[transition-state theory on r2SCAN+rVV10] bare Mo(110), reaction Mo(PhEt)2 → C16H19Mo* + H* (by C-H scission; Mo(PhEt)2 = bis(ethylbenzene)molybdenum) at a full inhibitor layer of aniline (bound by aniline → C6H6N* + ½ H2; 2.6 per nm²), 1.54 nm² cell, gas at 10 Pa (remark: not checked against measurements; a spectator ligand has slipped on or left its metal; an unconfirmed saddle; other bonds change too; the inhibitors move aside, over an unknown barrier; with estimated vibrations): decadic logarithm of the reverse reaction rate constant, k in s⁻¹, at 250 °C = -4.6
[r2SCAN+rVV10] Cu(111) (clean surface), (cyclopentadienyl)tris(dimethylamido)hafnium adsorbed on a full inhibitor layer of CF3COOH (bound by CF3COOH → C2O2F3* + ½ H2; 6.1 per nm²), slab cell with a surface area of 1.48 nm² (remark: the adsorbed precursor is ionized, so this holds only at about one per cell): closest approach of the molecule's H to any inhibitor F atom = 2.41 Å, height of the precursor Hf atom above the topmost heavy atom of the undisturbed layer = 3.8 Å, net Bader charge on the adsorbed molecule = 0.49 e